| formula | system | theory | remark | result |
|---|---|---|---|---|
| AlMe3 adsorbed on α-cristobalite SiO2(101) with 4.9 NH2 per nm² | coverage 0.61 per nm², intact | RPBE-D3//r2SCAN+rVV10 | not checked against measurements; the surface is metastable, as it has a lower form | adsorption energy (against half a free Al2Me6 molecule) -0.97 eV |
| AlMe3 adsorbed on Si(111), with one CH3 on each top Si atom | coverage 0.87 per nm², intact | HSE06-D3//r2SCAN+rVV10 | not checked against measurements | adsorption energy (against half a free Al2Me6 molecule) 0.04 eV |
| GaN(0001) surface with hydrogen adatoms | reaction GaCl(g) → GaCl* (adsorption of a growth species), 75% H coverage of the top-layer atoms, lateral cell area 1.05 nm² | HSE06-D3(BJ)//r2SCAN+rVV10 | not checked against measurements | adsorption energy (negative if bound) -1.99 eV |
| one H2 molecule on free-standing monolayer h-BN with a single N vacancy | the relaxed defect's two sides differ, and one is called the upper | rev-vdW-DF2 on r2SCAN+rVV10 geometries | r2SCAN+rVV10 missed its lab check on the few such cases measured; the molecule can also react with the sheet | adsorption energy (in its physisorption well on the upper side, negative if bound) -0.064 eV |
| atomic Si on the ferromagnetic Co(0001) surface | 2.1 × 10¹⁴ Si atoms/cm², lowest-energy position | RPBE on rescaled rev-vdW-DF2 geometries | the same calculation in rev-vdW-DF2 missed its lab check on pure metals | adsorption energy (Si taken from solid Si, negative if exothermic) -0.19 eV |
| O/Rh(111) | 1.8 × 10¹⁴ O atoms/cm², lowest-energy position | RPBE on rescaled rev-vdW-DF2 geometries | the same calculation in rev-vdW-DF2 missed its lab check on pure metals | adsorption energy (O taken from gaseous H2O minus H2, negative if exothermic) 0.54 eV |
| AlMe3 adsorbed on amorphous Si2N2O with 1.7 NH2, 3.4 OH and 3.4 NH per nm² | undissociated, 0.85 molecules/nm² | RPBE-D3//r2SCAN+rVV10 | not checked against measurements; one small patch, and a learned potential made the glass; the surface is metastable, as it has a lower form | adsorption energy (against half a free Al2Me6 molecule) -0.77 eV |
| AlMe3 adsorbed on amorphous Al2O3 with 7.2 OH per nm² | coverage 0.90 per nm², intact | HSE06-D3//r2SCAN+rVV10 | not checked against measurements; one small patch, and a learned potential made the glass; the surface is metastable, as it has a lower form; at best metastable, as a reacted form is lower in r2SCAN+rVV10; a bond of the surface opens | adsorption energy (against half a free Al2Me6 molecule) -1.41 eV |
| clean Ge(001) 2×1 | reaction GaCH3(g) → GaCH3* (adsorption of a growth species), slab model with a 2.56 nm² lateral cell | HSE06-D3(BJ)//r2SCAN+rVV10 | not checked against measurements | adsorption energy (negative if bound) -2.16 eV |
| AlCl₃ adsorption complex on OH-covered amorphous Ta₂O₅, with 4.7 OH groups/nm² | undissociated, 0.79 molecules/nm² | RPBE-D3//r2SCAN+rVV10 | not checked against measurements; partly dissociated, with a bond stretched by over 18%; one small patch, and a learned potential made the glass; the surface is metastable, as it has a lower form | adsorption energy (against half a free Al2Cl6 molecule) -1.47 eV |
| AlCl₃ on O-precovered Ru(0001) (quarter monolayer, hcp hollows, 2×2 periodicity) | undissociated, 0.99 molecules/nm² | vdW-DF2 | not checked against measurements | adsorption energy (against half a free Al2Cl6 molecule) -1.47 eV |
| AlCl3 adsorbed on AlN(0001), with three F for every four top Al atoms | coverage 1.00 per nm², intact | rev-vdW-DF2//r2SCAN+rVV10 | not checked against measurements; partly dissociated, with a bond stretched by over 18%; the slab has an unscreened polarization field; at best metastable, as a reacted form is lower in r2SCAN+rVV10; a bond of the surface opens | adsorption energy (against half a free Al2Cl6 molecule) -2.57 eV |
| Si/Ir(100) | 1.7 × 10¹⁴ Si atoms/cm², lowest-energy position | RPBE on rescaled rev-vdW-DF2 geometries | the same calculation in rev-vdW-DF2 missed its lab check on pure metals; the real surface reconstructs, unlike this one | adsorption energy (Si taken from solid Si, negative if exothermic) -2.14 eV |
| AlMe2Cl adsorbed on hydroxylated wurtzite ZnO(0001), with 5.6 bridging OH per nm² | undissociated, 0.92 molecules/nm² | rev-vdW-DF2//r2SCAN+rVV10 | not checked against measurements; the slab has an unscreened polarization field; at best metastable, as a reacted form is lower in r2SCAN+rVV10; a bond of the surface opens | adsorption energy (against half a free [AlMe2Cl]2 molecule) -2.14 eV |
| BH₃/TiN(100) adsorption system with a bare substrate | undissociated, 0.86 molecules/nm² | r2SCAN+rVV10 | this method missed its lab check | adsorption energy (against half a free B2H6 molecule) -1.45 eV |
| O adsorbed on Al-terminated RuAl(100) | 1.4 × 10¹⁴ O atoms/cm², lowest-energy position | RPBE on rescaled rev-vdW-DF2 geometries | the same calculation in rev-vdW-DF2 missed its lab check on pure metals | adsorption energy (O taken from gaseous H2O minus H2, negative if exothermic) -0.88 eV |